Relaxed structures from a DFT study of a Ga vacancy near the interface of pseudomorphic Al0.25Ga0.75N on GaN(0001)

They can include metastable forms and reference structures, such as a clean host or a free molecule. Learned potentials proposed many of the starting structures, and made any amorphous part.

A periodic cell (Al20Ga139N160, charge +2, net moment 1 μB), relaxed in r2SCAN:
319
Lattice="12.7344 0 0 0 11.0283 0 0 0 25.7721" pbc="T T T"
N 0.001 1.84 0.716
N 3.184 1.838 0.671
N 6.37 1.84 0.715
N 9.554 1.838 0.671
N 1.591 4.593 0.717
N 4.778 4.592 0.716
N 7.96 4.594 0.715
N 11.147 4.594 0.716
N 0.001 7.352 0.671
N 3.185 7.354 0.723
N 6.371 7.351 0.67
N 9.554 7.355 0.716
N 1.595 10.108 0.721
N 4.775 10.108 0.723
N 7.965 10.108 0.715
N 11.143 10.109 0.716
Ga 1.596 0.925 1.332
Ga 4.772 0.927 1.329
Ga 7.968 0.922 1.332
Ga 11.139 0.921 1.337
Ga 0 3.674 1.348
Ga 3.184 3.67 1.335
Ga 6.371 3.676 1.343
Ga 9.554 3.67 1.333
Ga 1.583 6.433 1.331
Ga 4.786 6.432 1.327
Ga 7.96 6.435 1.331
Ga 11.149 6.435 1.336
Ga 3.184 9.191 1.344
Ga 6.375 9.183 1.326
Ga 9.556 9.19 1.346
Ga 12.733 9.184 1.332
N 1.594 0.921 3.296
N 4.775 0.925 3.296
N 7.965 0.92 3.295
N 11.145 0.918 3.299
N 0.002 3.672 3.306
N 3.184 3.671 3.298
N 6.372 3.675 3.301
N 9.555 3.673 3.294
N 1.588 6.43 3.298
N 4.785 6.428 3.294
N 7.964 6.433 3.293
N 11.15 6.434 3.298
N 0.001 9.187 3.296
N 3.186 9.189 3.322
N 6.378 9.185 3.294
N 9.559 9.19 3.304
Ga 0.001 1.836 3.934
Ga 3.18 1.837 3.934
Ga 6.375 1.839 3.92
Ga 9.556 1.839 3.926
Ga 1.592 4.589 3.925
Ga 4.779 4.586 3.92
Ga 7.966 4.594 3.92
Ga 11.145 4.595 3.925
Ga 3.187 7.33 3.886
Ga 6.378 7.347 3.919
Ga -0.001 7.355 3.936
Ga 9.557 7.351 3.924
Ga 1.576 10.119 3.905
Ga 4.798 10.118 3.885
Ga 7.971 10.111 3.92
Ga 11.148 10.11 3.934
N 0.009 1.828 5.895
N 3.179 1.829 5.895
N 6.368 1.834 5.886
N 9.553 1.838 5.887
N 1.595 4.594 5.891
N 4.777 4.59 5.885
N 7.962 4.594 5.883
N 11.147 4.595 5.887
N 3.193 7.334 5.89
N 6.376 7.349 5.883
N 0.008 7.361 5.896
N 9.558 7.353 5.887
N 1.598 10.107 5.901
N 4.797 10.112 5.888
N 7.968 10.109 5.885
N 11.161 10.109 5.895
Ga 3.194 9.185 6.279
Ga 4.774 0.932 6.505
Ga 7.965 0.92 6.51
Ga 11.144 0.919 6.517
Ga -0.001 3.668 6.516
Ga 3.183 3.671 6.515
Ga 6.374 3.674 6.506
Ga 9.555 3.676 6.512
Ga 1.58 6.426 6.507
Ga 4.798 6.42 6.5
Ga 7.973 6.428 6.51
Ga 11.148 6.433 6.517
Ga 6.393 9.18 6.5
Ga 9.566 9.191 6.515
Ga 1.591 0.906 6.572
Ga 0.015 9.197 6.573
N 4.759 0.901 8.472
N 7.95 0.922 8.473
N 11.128 0.929 8.479
N 1.582 0.98 8.494
N 3.19 3.682 8.478
N 6.366 3.673 8.472
N 9.545 3.677 8.473
N 12.728 3.687 8.481
N 4.792 6.436 8.466
N 7.963 6.432 8.472
N 11.144 6.429 8.478
N 1.603 6.454 8.474
N 6.37 9.18 8.465
N 9.544 9.195 8.479
N 12.683 9.169 8.497
Ga 3.161 1.828 9.098
Ga 6.372 1.841 9.108
Ga 9.545 1.845 9.105
Ga 12.727 1.827 9.096
Ga 1.588 4.582 9.104
Ga 4.78 4.577 9.105
Ga 7.963 4.596 9.106
Ga 11.133 4.597 9.102
Ga 3.201 7.264 9.117
Ga 6.387 7.345 9.107
Ga 9.558 7.355 9.102
Ga 12.731 7.372 9.099
Ga 4.854 10.138 9.115
Ga 7.975 10.122 9.104
Ga 11.154 10.124 9.097
N 1.684 10.051 9.58
N 1.541 10.133 10.775
N 3.177 7.349 11.048
N 4.769 10.118 11.047
N 3.186 1.846 11.061
N 6.355 1.836 11.063
N 9.539 1.842 11.062
N 12.708 1.846 11.066
N 1.59 4.602 11.064
N 4.773 4.599 11.061
N 7.954 4.599 11.064
N 11.127 4.598 11.064
N 12.731 7.345 11.062
N 6.364 7.357 11.058
N 9.546 7.357 11.065
N 7.945 10.122 11.061
N 11.123 10.129 11.067
Ga 4.773 0.942 11.723
Ga 7.953 0.93 11.715
Ga 11.116 0.934 11.722
Ga 1.576 1.11 11.742
Ga 3.187 3.702 11.714
Ga 6.37 3.677 11.702
Ga 9.538 3.676 11.713
Ga 12.713 3.704 11.7
Ga 1.571 6.426 11.722
Ga 4.805 6.415 11.716
Ga 7.96 6.431 11.711
Ga 11.116 6.418 11.712
Ga 3.332 9.104 11.743
Ga 12.562 9.107 11.741
Ga 6.394 9.181 11.716
Ga 9.52 9.191 11.7
N 1.615 0.933 13.645
N 6.36 3.68 13.641
N 12.729 3.68 13.64
N 3.168 9.198 13.623
N 9.543 9.194 13.64
N 12.733 9.162 13.645
N 4.739 0.938 13.664
N 7.982 0.941 13.666
N 11.102 0.943 13.67
N 3.178 3.642 13.663
N 9.544 3.646 13.667
N 1.558 6.454 13.664
N 4.797 6.458 13.66
N 7.921 6.456 13.664
N 11.169 6.457 13.664
N 6.355 9.16 13.66
Al 3.188 1.845 14.285
Ga 6.367 1.847 14.298
Al 9.539 1.847 14.284
Ga 12.71 1.85 14.302
Ga 1.585 4.592 14.299
Ga 4.773 4.595 14.298
Ga 7.953 4.6 14.295
Ga 11.133 4.598 14.297
Ga 3.175 7.34 14.305
Al 12.728 7.344 14.284
Al 6.364 7.355 14.282
Ga 9.542 7.355 14.296
Ga 1.579 10.116 14.293
Ga 4.781 10.123 14.305
Ga 7.954 10.117 14.298
Ga 11.12 10.123 14.302
N 3.176 1.84 16.163
N 9.545 1.841 16.169
N 6.36 1.877 16.242
N 12.732 1.876 16.24
N 1.556 4.582 16.241
N 4.8 4.582 16.241
N 7.922 4.581 16.241
N 11.169 4.581 16.241
N 3.178 7.395 16.238
N 6.361 7.356 16.165
N 9.546 7.391 16.241
N 12.731 7.359 16.163
N 1.618 10.095 16.226
N 4.736 10.093 16.239
N 7.983 10.094 16.241
N 11.108 10.093 16.239
Ga 1.593 0.927 16.861
Ga 4.764 0.928 16.861
Ga 7.96 0.926 16.86
Ga 11.128 0.927 16.86
Ga 3.178 3.673 16.86
Al 6.363 3.68 16.853
Ga 9.545 3.673 16.858
Al 12.729 3.681 16.854
Ga 1.579 6.44 16.86
Ga 4.779 6.44 16.86
Ga 7.948 6.439 16.858
Ga 11.142 6.44 16.858
Al 3.178 9.194 16.855
Ga 6.363 9.184 16.86
Al 9.544 9.191 16.853
Ga 12.728 9.185 16.86
N 6.362 3.679 18.737
N 12.731 3.678 18.736
N 3.178 9.194 18.735
N 9.547 9.193 18.736
N 1.621 0.939 18.804
N 4.738 0.94 18.805
N 7.988 0.941 18.806
N 11.107 0.94 18.805
N 3.179 3.639 18.805
N 9.547 3.641 18.806
N 1.556 6.455 18.805
N 4.803 6.456 18.806
N 7.922 6.455 18.805
N 11.173 6.456 18.805
N 6.362 9.155 18.806
N 12.732 9.155 18.804
Al 3.18 1.84 19.418
Ga 6.364 1.848 19.419
Al 9.547 1.841 19.416
Ga 12.731 1.848 19.42
Ga 1.582 4.594 19.419
Ga 4.778 4.594 19.42
Ga 7.949 4.594 19.419
Ga 11.145 4.594 19.419
Ga 3.18 7.362 19.421
Al 6.364 7.355 19.418
Ga 9.547 7.362 19.418
Al 12.731 7.355 19.417
Ga 1.594 10.108 19.423
Ga 4.765 10.108 19.421
Ga 7.961 10.109 19.419
Ga 11.133 10.108 19.419
N 3.181 1.839 21.302
N 9.549 1.84 21.301
N -0.001 7.354 21.301
N 6.365 7.354 21.302
N 6.365 1.877 21.371
N 12.733 1.877 21.371
N 1.557 4.578 21.371
N 4.806 4.578 21.371
N 7.924 4.578 21.371
N 11.174 4.578 21.37
N 3.182 7.392 21.372
N 9.549 7.392 21.37
N 1.623 10.092 21.373
N 4.74 10.092 21.372
N 7.99 10.092 21.371
N 11.108 10.092 21.37
Ga 1.596 0.925 21.98
Ga 4.767 0.924 21.979
Ga 7.964 0.925 21.977
Ga 11.134 0.924 21.977
Ga 3.181 3.67 21.978
Al 6.365 3.678 21.978
Ga 9.549 3.67 21.977
Al 12.732 3.678 21.978
Ga 1.583 6.439 21.979
Ga 4.78 6.439 21.979
Ga 7.951 6.438 21.977
Ga 11.147 6.438 21.977
Al 3.182 9.192 21.981
Ga 6.365 9.184 21.979
Al 9.549 9.191 21.978
Ga 12.732 9.184 21.979
N 1.626 0.939 23.935
N 4.74 0.939 23.935
N 7.994 0.94 23.932
N 11.108 0.94 23.932
N 3.183 3.636 23.933
N 9.551 3.637 23.932
N 0 3.677 23.869
N 6.367 3.677 23.869
N 1.557 6.454 23.935
N 4.809 6.454 23.935
N 7.925 6.454 23.932
N 11.178 6.454 23.932
N 0 9.151 23.934
N 3.183 9.191 23.874
N 6.367 9.151 23.935
N 9.551 9.191 23.869
Al 3.183 1.839 24.542
Ga 6.368 1.843 24.531
Al 9.552 1.839 24.542
Ga 12.733 1.843 24.533
Ga 1.587 4.592 24.533
Ga 4.779 4.592 24.532
Ga 7.956 4.593 24.531
Ga 11.146 4.594 24.533
Al -0.001 7.353 24.542
Ga 3.183 7.357 24.535
Al 6.369 7.352 24.541
Ga 9.552 7.357 24.532
Ga 1.595 10.108 24.534
Ga 4.772 10.108 24.534
Ga 7.965 10.108 24.532
Ga 11.139 10.108 24.532

A periodic cell (Al20Ga139N160, charge +2, net moment 1 μB), relaxed in r2SCAN:
319
Lattice="12.7344 0 0 0 11.0283 0 0 0 25.7721" pbc="T T T"
N 3.167 1.829 0.685
N 6.349 1.833 0.725
N 9.539 1.828 0.676
N 12.723 1.829 0.727
N 1.576 4.587 0.732
N 4.759 4.589 0.728
N 7.942 4.586 0.718
N 11.133 4.583 0.722
N 6.346 7.346 0.679
N 9.535 7.345 0.719
N 12.72 7.342 0.678
N 3.166 7.351 0.729
N 1.576 10.101 0.727
N 4.753 10.103 0.729
N 7.94 10.1 0.722
N 11.123 10.101 0.722
Ga 1.582 0.911 1.345
Ga 4.754 0.915 1.347
Ga 7.948 0.915 1.335
Ga 11.125 0.914 1.341
Ga 3.169 3.661 1.347
Ga 6.351 3.671 1.349
Ga 9.535 3.662 1.333
Ga 1.572 6.429 1.345
Ga 4.76 6.431 1.344
Ga 7.935 6.428 1.332
Ga 11.13 6.424 1.334
Ga 6.346 9.178 1.341
Ga 9.531 9.181 1.345
Ga 12.714 9.174 1.331
Ga 12.721 3.664 1.355
Ga 3.163 9.185 1.357
N 1.577 0.895 3.324
N 4.751 0.91 3.322
N 7.942 0.911 3.3
N 11.13 0.906 3.315
N 3.163 3.656 3.32
N 6.344 3.671 3.31
N 9.532 3.66 3.298
N 12.721 3.653 3.322
N 1.57 6.428 3.32
N 4.743 6.431 3.317
N 7.928 6.424 3.296
N 11.121 6.415 3.301
N 3.149 9.188 3.331
N 6.331 9.182 3.311
N 9.522 9.178 3.307
N 12.702 9.169 3.299
Ga 6.352 1.833 3.926
Ga 9.533 1.826 3.927
Ga 12.726 1.816 3.945
Ga 1.573 4.585 3.934
Ga 4.754 4.589 3.935
Ga 7.942 4.585 3.923
Ga 11.123 4.574 3.925
Ga 6.343 7.343 3.933
Ga 9.523 7.334 3.917
Ga 12.703 7.338 3.928
Ga 3.158 7.354 3.948
Ga 1.542 10.084 3.931
Ga 4.744 10.101 3.945
Ga 7.929 10.101 3.922
Ga 11.115 10.09 3.922
Ga 3.16 1.822 3.952
N 0.017 1.793 5.942
N 3.146 1.806 5.944
N 6.353 1.838 5.891
N 9.544 1.817 5.891
N 1.573 4.589 5.903
N 4.746 4.598 5.905
N 7.946 4.581 5.887
N 11.134 4.556 5.891
N 6.334 7.345 5.896
N 9.519 7.327 5.878
N 12.691 7.327 5.899
N 3.145 7.388 5.945
N 1.49 10.056 5.937
N 4.714 10.103 5.938
N 7.914 10.1 5.886
N 11.099 10.082 5.895
Ga 1.586 0.833 6.541
Ga 4.777 0.925 6.528
Ga 7.945 0.909 6.513
Ga 11.127 0.893 6.511
Ga 12.728 3.647 6.526
Ga 3.16 3.67 6.523
Ga 6.35 3.68 6.518
Ga 9.533 3.654 6.516
Ga 1.558 6.427 6.516
Ga 4.741 6.443 6.529
Ga 7.927 6.417 6.513
Ga 11.097 6.391 6.504
Ga 3.099 9.231 6.539
Ga 6.33 9.18 6.518
Ga 9.496 9.162 6.501
Ga 12.634 9.133 6.585
N 11.185 0.836 8.468
N 7.971 0.914 8.471
N 4.818 0.957 8.484
N 0.033 3.588 8.49
N 9.556 3.644 8.475
N 3.158 3.678 8.484
N 6.35 3.707 8.479
N 7.92 6.425 8.47
N 11.11 6.388 8.46
N 1.533 6.483 8.473
N 4.697 6.507 8.491
N 6.326 9.197 8.479
N 9.517 9.158 8.459
N 1.735 0.603 8.665
N 2.97 9.475 8.667
Ga 12.647 7.428 9.028
Ga 11.179 9.992 9.027
Ga 9.573 1.803 9.108
Ga 6.412 1.875 9.121
Ga 1.569 4.607 9.122
Ga 4.759 4.633 9.117
Ga 7.965 4.591 9.113
Ga 11.15 4.552 9.11
Ga 9.519 7.32 9.098
Ga 6.344 7.358 9.12
Ga 7.954 10.11 9.111
Ga 0 1.745 9.155
Ga 3.277 1.871 9.155
Ga 3.091 7.389 9.159
Ga 4.831 10.194 9.158
N 1.976 10.338 9.273
N 1.759 10.211 10.694
N 0.015 7.382 10.99
N 9.56 7.351 11.048
N 11.185 10.11 10.993
N 0.025 1.835 11.072
N 9.582 1.837 11.052
N 3.239 1.88 11.075
N 6.401 1.858 11.069
N 1.604 4.617 11.064
N 4.788 4.623 11.063
N 7.981 4.603 11.063
N 11.161 4.599 11.056
N 3.188 7.373 11.074
N 6.379 7.366 11.063
N 4.834 10.147 11.081
N 7.986 10.121 11.058
Ga 12.728 9.183 11.624
Ga 7.988 0.93 11.714
Ga 11.157 0.914 11.698
Ga 1.644 0.989 11.67
Ga 4.825 0.954 11.741
Ga 0.013 3.692 11.702
Ga 3.205 3.721 11.725
Ga 6.387 3.697 11.705
Ga 9.567 3.678 11.708
Ga 4.798 6.45 11.718
Ga 7.97 6.437 11.711
Ga 11.149 6.441 11.685
Ga 1.588 6.451 11.701
Ga 3.264 9.203 11.658
Ga 6.415 9.194 11.725
Ga 9.573 9.187 11.676
N 1.648 0.934 13.609
N 11.131 0.94 13.643
N 0.017 3.682 13.634
N 6.38 3.692 13.642
N 1.571 6.465 13.643
N 11.195 6.466 13.636
N 0.048 9.181 13.573
N 3.191 9.218 13.585
N 9.578 9.201 13.616
N 8.009 0.948 13.662
N 4.768 0.954 13.674
N 9.568 3.649 13.658
N 3.196 3.657 13.666
N 4.817 6.469 13.663
N 7.943 6.462 13.66
N 6.388 9.166 13.667
Al 0.018 7.369 14.248
Ga 0.017 1.843 14.272
Al 9.569 1.848 14.272
Al 3.204 1.852 14.269
Ga 6.393 1.856 14.3
Ga 1.602 4.609 14.29
Ga 4.791 4.61 14.298
Ga 7.976 4.606 14.291
Ga 11.158 4.607 14.282
Ga 3.192 7.37 14.273
Al 6.384 7.362 14.28
Ga 9.568 7.362 14.279
Ga 1.615 10.124 14.276
Ga 4.795 10.124 14.284
Ga 7.985 10.12 14.288
Ga 11.166 10.118 14.266
N 0.01 7.371 16.136
N 3.189 1.846 16.154
N 9.567 1.845 16.158
N 0.016 1.879 16.219
N 6.38 1.883 16.243
N 1.57 4.591 16.233
N 4.815 4.587 16.241
N 7.94 4.584 16.238
N 11.186 4.589 16.229
N 3.191 7.404 16.22
N 6.378 7.36 16.164
N 9.563 7.396 16.227
N 1.634 10.101 16.217
N 4.752 10.098 16.228
N 8.005 10.099 16.234
N 11.131 10.095 16.213
Ga 1.608 0.931 16.85
Ga 4.778 0.931 16.849
Ga 11.15 0.928 16.843
Al 0.01 3.684 16.839
Ga 9.563 3.677 16.85
Ga 4.789 6.448 16.85
Ga 11.161 6.448 16.843
Ga 1.592 6.452 16.842
Ga 0.012 9.192 16.847
Al 3.193 9.199 16.843
Ga 6.379 9.191 16.849
Al 9.565 9.196 16.839
Ga 7.979 0.93 16.853
Ga 3.191 3.678 16.851
Al 6.378 3.686 16.851
Ga 7.964 6.444 16.851
N 0.004 3.679 18.727
N 6.371 3.682 18.737
N 3.186 9.196 18.729
N 9.558 9.196 18.727
N 1.629 0.941 18.798
N 4.745 0.943 18.8
N 7.997 0.943 18.803
N 11.116 0.941 18.795
N 3.186 3.642 18.801
N 9.556 3.643 18.801
N 1.562 6.459 18.794
N 4.809 6.459 18.801
N 7.931 6.458 18.802
N 11.182 6.458 18.795
N 0.006 9.157 18.796
N 6.371 9.158 18.8
Ga 0.004 1.849 19.412
Al 3.187 1.842 19.412
Ga 6.371 1.849 19.414
Al 9.556 1.842 19.41
Ga 1.588 4.597 19.41
Ga 4.783 4.597 19.414
Ga 7.958 4.596 19.415
Ga 11.154 4.596 19.41
Al 0.004 7.357 19.41
Ga 3.185 7.364 19.414
Al 6.37 7.357 19.41
Ga 9.556 7.364 19.411
Ga 1.602 10.11 19.415
Ga 4.773 10.111 19.414
Ga 7.97 10.11 19.412
Ga 11.141 10.11 19.413
N 3.181 1.839 21.301
N 9.55 1.838 21.299
N 6.364 7.353 21.299
N 12.733 7.353 21.299
N 6.364 1.876 21.371
N 12.733 1.876 21.369
N 1.556 4.577 21.368
N 4.804 4.577 21.371
N 7.924 4.576 21.371
N 11.174 4.577 21.368
N 3.18 7.391 21.37
N 9.549 7.391 21.368
N 1.622 10.091 21.37
N 4.739 10.091 21.37
N 7.989 10.09 21.369
N 11.108 10.091 21.369
Ga 1.596 0.923 21.977
Ga 4.765 0.923 21.978
Ga 7.963 0.923 21.975
Ga 11.134 0.923 21.975
Ga 3.18 3.669 21.978
Al 6.363 3.676 21.977
Ga 9.549 3.668 21.974
Al 12.732 3.676 21.977
Ga 1.582 6.437 21.977
Ga 4.778 6.438 21.977
Ga 7.949 6.438 21.974
Ga 11.146 6.437 21.974
Al 3.18 9.19 21.978
Ga 6.363 9.183 21.976
Al 9.547 9.19 21.975
Ga 12.731 9.182 21.977
N 1.618 0.935 23.938
N 4.73 0.936 23.938
N 7.984 0.936 23.936
N 11.101 0.936 23.935
N 3.174 3.632 23.939
N 9.543 3.632 23.934
N 6.356 3.673 23.873
N 12.728 3.672 23.873
N 1.549 6.449 23.938
N 11.168 6.449 23.935
N 4.798 6.45 23.938
N 7.913 6.451 23.935
N 6.355 9.147 23.936
N 12.725 9.146 23.937
N 3.173 9.187 23.875
N 9.541 9.187 23.871
Al 3.174 1.834 24.549
Ga 6.356 1.839 24.535
Al 9.542 1.833 24.543
Ga 12.726 1.838 24.536
Ga 1.579 4.589 24.539
Ga 4.768 4.59 24.537
Ga 7.946 4.589 24.531
Ga 11.138 4.588 24.533
Al 6.355 7.349 24.545
Al 12.725 7.346 24.544
Ga 3.173 7.354 24.538
Ga 9.541 7.352 24.531
Ga 1.585 10.103 24.536
Ga 4.76 10.104 24.538
Ga 7.951 10.103 24.533
Ga 11.128 10.104 24.533

A periodic cell (Al20Ga139N160, charge +3), relaxed in r2SCAN:
319
Lattice="12.7344 0 0 0 11.0283 0 0 0 25.7721" pbc="T T T"
N 3.183 1.842 0.669
N 6.37 1.842 0.715
N 9.552 1.84 0.67
N 12.731 1.842 0.713
N 1.588 4.593 0.716
N 4.777 4.593 0.716
N 7.959 4.596 0.715
N 11.144 4.596 0.716
N 3.182 7.356 0.732
N 6.37 7.352 0.67
N 9.552 7.357 0.716
N 12.732 7.352 0.669
N 1.594 10.109 0.728
N 4.773 10.11 0.731
N 7.964 10.111 0.715
N 11.139 10.112 0.713
Ga 1.593 0.933 1.317
Ga 4.771 0.934 1.318
Ga 7.967 0.924 1.326
Ga 11.137 0.923 1.33
Ga 3.182 3.673 1.328
Ga 6.371 3.679 1.337
Ga 9.552 3.671 1.327
Ga 12.73 3.676 1.341
Ga 1.576 6.432 1.32
Ga 4.787 6.432 1.317
Ga 7.959 6.436 1.326
Ga 11.145 6.436 1.33
Ga 3.182 9.193 1.342
Ga 6.377 9.183 1.317
Ga 9.553 9.192 1.341
Ga 12.725 9.183 1.318
N 1.59 0.935 3.284
N 4.775 0.936 3.291
N 7.964 0.921 3.293
N 11.143 0.918 3.297
N 3.182 3.674 3.297
N 6.372 3.679 3.3
N 9.553 3.675 3.292
N 12.731 3.675 3.303
N 1.578 6.427 3.294
N 4.788 6.426 3.291
N 7.962 6.436 3.292
N 11.147 6.436 3.296
N 6.382 9.185 3.291
N 9.556 9.191 3.303
N 12.723 9.184 3.285
N 3.183 9.192 3.353
Ga 3.177 1.841 3.923
Ga 6.379 1.845 3.91
Ga 9.555 1.842 3.919
Ga 12.729 1.841 3.925
Ga 1.586 4.585 3.916
Ga 4.778 4.585 3.912
Ga 7.967 4.598 3.912
Ga 11.141 4.598 3.918
Ga 3.183 7.307 3.857
Ga 6.378 7.348 3.912
Ga 9.555 7.353 3.917
Ga 12.727 7.357 3.927
Ga 1.545 10.137 3.865
Ga 4.816 10.134 3.855
Ga 7.974 10.115 3.914
Ga 11.142 10.112 3.927
N 0.007 1.828 5.89
N 3.178 1.831 5.892
N 6.371 1.839 5.882
N 9.553 1.84 5.884
N 1.591 4.591 5.887
N 4.773 4.594 5.885
N 7.963 4.6 5.88
N 11.145 4.598 5.884
N 3.184 7.331 5.887
N 0.005 7.365 5.896
N 6.37 7.353 5.885
N 9.555 7.354 5.885
N 1.574 10.123 5.87
N 4.798 10.121 5.885
N 7.966 10.111 5.886
N 11.16 10.108 5.894
Ga 3.177 9.197 6.05
Ga 4.776 0.943 6.486
Ga 7.967 0.924 6.502
Ga 11.143 0.919 6.509
Ga 3.179 3.672 6.506
Ga 6.377 3.682 6.49
Ga 9.554 3.678 6.505
Ga 12.727 3.666 6.505
Ga 1.57 6.422 6.489
Ga 4.793 6.425 6.486
Ga 7.972 6.432 6.505
Ga 11.143 6.434 6.511
Ga 6.39 9.183 6.485
Ga 9.567 9.19 6.505
Ga 1.588 0.91 6.561
Ga 0.014 9.199 6.565
N 4.773 0.945 8.462
N 7.954 0.922 8.471
N 11.128 0.922 8.473
N 1.584 0.955 8.488
N 3.186 3.68 8.477
N 6.379 3.692 8.461
N 9.544 3.68 8.469
N 12.714 3.666 8.473
N 1.571 6.422 8.465
N 4.787 6.444 8.463
N 7.956 6.444 8.471
N 11.144 6.431 8.475
N 6.368 9.181 8.462
N 9.561 9.19 8.472
N 12.715 9.18 8.503
Ga 3.15 1.826 9.102
Ga 9.553 1.849 9.104
Ga 12.726 1.808 9.092
Ga 6.405 1.883 9.109
Ga 1.56 4.537 9.104
Ga 4.792 4.551 9.105
Ga 7.974 4.609 9.108
Ga 11.131 4.596 9.101
Ga 6.387 7.347 9.123
Ga 9.558 7.354 9.104
Ga 12.719 7.374 9.106
Ga 8.016 10.124 9.103
Ga 11.166 10.124 9.097
Ga 3.169 7.002 9.205
Ga 5.074 10.297 9.203
N 1.698 10.013 9.55
N 1.537 10.107 10.738
N 3.186 1.843 11.06
N 6.358 1.838 11.061
N 9.541 1.841 11.059
N 12.71 1.84 11.061
N 1.588 4.598 11.062
N 4.774 4.598 11.058
N 7.956 4.6 11.063
N 11.127 4.596 11.061
N 3.178 7.333 11.062
N 12.729 7.342 11.063
N 6.364 7.357 11.065
N 9.545 7.356 11.063
N 4.783 10.125 11.059
N 7.947 10.12 11.057
N 11.125 10.127 11.063
Ga 7.959 0.93 11.721
Ga 11.116 0.931 11.726
Ga 4.774 0.963 11.748
Ga 3.186 3.702 11.722
Ga 6.377 3.679 11.711
Ga 9.54 3.674 11.717
Ga 12.707 3.697 11.706
Ga 1.55 6.414 11.748
Ga 4.821 6.404 11.744
Ga 7.966 6.428 11.721
Ga 11.112 6.414 11.718
Ga 3.331 9.104 11.728
Ga 12.558 9.104 11.748
Ga 6.413 9.172 11.743
Ga 9.525 9.188 11.707
Ga 1.575 1.116 11.751
N 1.617 0.931 13.646
N 6.36 3.68 13.644
N 12.73 3.677 13.641
N 0 9.161 13.645
N 3.17 9.197 13.604
N 9.544 9.194 13.641
N 4.74 0.94 13.673
N 7.982 0.94 13.667
N 11.102 0.941 13.67
N 3.178 3.641 13.664
N 9.544 3.645 13.667
N 1.556 6.451 13.674
N 4.799 6.455 13.671
N 7.921 6.456 13.667
N 11.169 6.455 13.664
N 6.358 9.158 13.671
Al 3.187 1.846 14.296
Ga 6.372 1.848 14.311
Al 9.54 1.847 14.29
Ga 12.709 1.847 14.31
Ga 1.584 4.587 14.311
Ga 4.774 4.59 14.312
Ga 7.955 4.599 14.304
Ga 11.132 4.597 14.304
Ga 3.175 7.34 14.311
Al 12.725 7.344 14.294
Al 6.368 7.352 14.297
Ga 9.543 7.355 14.305
Ga 1.58 10.113 14.295
Ga 4.781 10.122 14.312
Ga 7.959 10.118 14.31
Ga 11.121 10.123 14.309
N 3.175 1.84 16.168
N 9.545 1.841 16.17
N 6.361 1.876 16.247
N 12.732 1.875 16.242
N 1.556 4.58 16.246
N 4.799 4.58 16.247
N 7.922 4.58 16.245
N 11.17 4.58 16.244
N 3.178 7.396 16.239
N 6.361 7.355 16.173
N 9.546 7.391 16.244
N 12.73 7.358 16.167
N 1.619 10.093 16.224
N 4.735 10.092 16.239
N 7.984 10.094 16.246
N 11.109 10.093 16.242
Ga 1.593 0.925 16.867
Ga 4.764 0.927 16.868
Ga 7.961 0.927 16.869
Ga 11.128 0.927 16.866
Ga 3.178 3.672 16.87
Al 6.363 3.68 16.862
Ga 9.545 3.672 16.865
Al 12.728 3.68 16.86
Ga 1.578 6.44 16.867
Ga 4.779 6.44 16.869
Ga 7.949 6.438 16.867
Ga 11.142 6.439 16.865
Al 3.177 9.194 16.861
Ga 6.363 9.184 16.868
Al 9.545 9.191 16.86
Ga 12.729 9.185 16.866
N 6.362 3.679 18.742
N 12.731 3.678 18.74
N 3.178 9.194 18.739
N 9.547 9.193 18.74
N 1.621 0.938 18.807
N 4.737 0.939 18.809
N 7.987 0.941 18.811
N 11.106 0.94 18.808
N 3.179 3.639 18.811
N 9.547 3.641 18.809
N 1.556 6.455 18.808
N 4.802 6.456 18.81
N 7.921 6.455 18.81
N 11.173 6.456 18.808
N 6.361 9.155 18.81
N 12.732 9.156 18.806
Al 3.179 1.839 19.423
Ga 6.363 1.848 19.425
Al 9.547 1.841 19.421
Ga 12.73 1.847 19.424
Ga 1.581 4.594 19.424
Ga 4.778 4.594 19.425
Ga 7.949 4.594 19.424
Ga 11.144 4.594 19.423
Ga 3.179 7.362 19.426
Al 6.363 7.355 19.423
Ga 9.547 7.362 19.423
Al 12.731 7.355 19.421
Ga 1.594 10.108 19.428
Ga 4.764 10.108 19.426
Ga 7.961 10.109 19.424
Ga 11.132 10.108 19.424
N 3.18 1.839 21.306
N 9.548 1.84 21.303
N 6.364 7.355 21.306
N 12.733 7.355 21.305
N 6.363 1.878 21.375
N 12.733 1.878 21.373
N 1.556 4.579 21.374
N 4.805 4.58 21.375
N 7.923 4.578 21.374
N 11.173 4.579 21.372
N 3.181 7.393 21.376
N 9.548 7.392 21.373
N 1.622 10.092 21.376
N 4.739 10.092 21.376
N 7.988 10.092 21.374
N 11.108 10.092 21.373
Ga 1.595 0.925 21.981
Ga 4.766 0.924 21.981
Ga 7.963 0.925 21.978
Ga 11.133 0.925 21.978
Ga 3.18 3.671 21.978
Al 6.365 3.679 21.979
Ga 9.548 3.671 21.979
Al 12.731 3.679 21.979
Ga 1.583 6.439 21.981
Ga 4.779 6.44 21.982
Ga 7.95 6.439 21.978
Ga 11.146 6.439 21.978
Al 3.181 9.192 21.984
Ga 6.364 9.185 21.981
Al 9.548 9.192 21.978
Ga 12.731 9.185 21.981
N 1.624 0.94 23.938
N 4.74 0.939 23.939
N 7.993 0.941 23.934
N 11.106 0.941 23.932
N 3.181 3.638 23.934
N 9.55 3.638 23.934
N 6.366 3.678 23.871
N 12.732 3.678 23.87
N 1.557 6.455 23.938
N 4.807 6.456 23.939
N 7.923 6.455 23.934
N 11.175 6.455 23.933
N -0.001 9.153 23.937
N 3.182 9.192 23.879
N 6.365 9.153 23.939
N 9.549 9.192 23.87
Al 3.182 1.841 24.538
Ga 6.368 1.845 24.528
Al 9.55 1.841 24.54
Ga 12.73 1.845 24.528
Ga 1.586 4.593 24.529
Ga 4.778 4.593 24.528
Ga 7.955 4.595 24.529
Ga 11.144 4.595 24.53
Ga 3.182 7.358 24.535
Al 6.368 7.353 24.538
Ga 9.55 7.359 24.529
Al 12.731 7.353 24.538
Ga 1.593 10.109 24.534
Ga 4.77 10.109 24.535
Ga 7.964 10.11 24.528
Ga 11.136 10.111 24.528
